Simulation summary

- As3Ca2MnNi4 in P-4m2, neutral point defect V(Ni) (site 2 of 3), 30-atom cell: SOGGA11 (remark: not the ground state) electronic density of states near the Fermi level (within about 0.4 eV) 0.682 states/eV per atom, degree of spin polarisation around EF 4.55 %, total spin magnetic moment of the cell 11.07 Bohr magnetons, maximum spin magnetic moment on a single atom 3.399 Bohr magnetons
- RhTiZn in P-3m1, point defect Hf(Ti), 1 in 12: r2SCAN+D3(BJ)-ATM electronic density of states near the Fermi level (within about 0.4 eV) 0.517 states/eV per atom
- C49 zirconium disilicide, point defect Mn(Si) (next to 2 Si and 6 Zr), 1 in 36: rMS-RPBEl electronic density of states near the Fermi level (within about 0.4 eV) 0.240 states/eV per atom, degree of spin polarisation around EF 1.47 %, total spin magnetic moment of the cell 3.75 Bohr magnetons, maximum spin magnetic moment on a single atom 3.381 Bohr magnetons
- dimolybdenum carbide in P-31m, point defect Cu(Mo), 1 in 18: optB88-vdW electronic density of states near the Fermi level (within about 0.4 eV) 0.586 states/eV per atom
- Ga4NP2Sb in P3m1, neutral point defect V(Ga) (next to 3 P), 32-atom cell: HSEsol electronic density of states near the Fermi level (within about 0.4 eV) 0.114 states/eV per atom
- CGe3Si in Cm: AM05 electronic density of states near the Fermi level (within about 0.4 eV) 0.077 states/eV per atom
- Sc6As5Se in C2/m: r2SCAN electronic density of states near the Fermi level (within about 0.4 eV) 0.199 states/eV per atom, Hill-averaged shear modulus GH 63.32 GPa, VRH-averaged elastic modulus E 154.3 GPa, isotropic Poisson ratio (VRH) 0.219, speed of sound (longitudinal, polycrystalline) 5.999 km/s, polycrystalline shear wave velocity 3.600 km/s
- PdTe2 in P-3m1: LDA electronic density of states near the Fermi level (within about 0.4 eV) 0.467 states/eV per atom
- Al5Co2Ni2Rh in Amm2: vdW-DF3-opt1 electronic density of states near the Fermi level (within about 0.4 eV) 0.483 states/eV per atom
- Heusler Au2InZr in Fm-3m, neutral point defect V(In), 32-atom cell: PBEsol electronic density of states near the Fermi level (within about 0.4 eV) 0.353 states/eV per atom
- CoMo2Ni in I4/mmm, neutral point defect Co(Mo), 32-atom cell: vdW-DF-cx electronic density of states near the Fermi level (within about 0.4 eV) 1.026 states/eV per atom, degree of spin polarisation around EF 1.02 %, total spin magnetic moment of the cell 6.178 Bohr magnetons, maximum spin magnetic moment on a single atom 0.997 Bohr magnetons
- InPd6Ti in P4/mmm, neutral point defect V(Pd) (next to 2 In, 8 Pd and 2 Ti), 32-atom cell: HSE06 electronic density of states near the Fermi level (within about 0.4 eV) 0.227 states/eV per atom